Computed values

Task: estimate the PBEsol result for Ag replacing Cu at the Σ5 [001](210) symmetrical tilt boundary of fcc Cu (GB coverage of one Ag atom per 0.14 nm², uniaxial strain along the GB normal at 0 K with no lateral strain, 30-site bicrystal supercell, shortest dimension 3.6 Å, 12 Å between GBs, zero strain at the solute-free bicrystal length, positive in tension) (remark: not fully relaxed).
Answer: normal stress at 20.25% strain 12.2 GPa and normal stress at 21% strain 11.9 GPa